{"formula": "cubic ScNi3", "sg": "Pm-3m", "xc": "r2SCAN+rVV10", "mass per unit volume [g/cc]": 7.49, "cohesive energy [eV/atom]": 5.10, "total DOS at the Fermi energy [per eV per atom]": 0.707}
{"formula": "cubic Zn11P6S2", "sg": "I-43m", "xc": "r2SCAN+rVV10", "mass per unit volume [g/cc]": 4.66, "decomposition energy ΔE_d (compound minus competing phases) [meV per atom]": 45, "cohesive energy [eV/atom]": 2.78}